* a Si vacancy near the interface of SiO2 on Si(111), 4.7 Å into the Si from interface 2, at a site bonded to 4 Si: DFT-HSE06 (remark: one site in one model; a nearby site is lower; a lower state of another sort isn't counted; includes a wider rearrangement of the stack; its rebonding leaves an atom further out short of a bond; not converged with the cell's size; this method missed its lab check) effective correlation energy U_eff at charge state +1 0.11 eV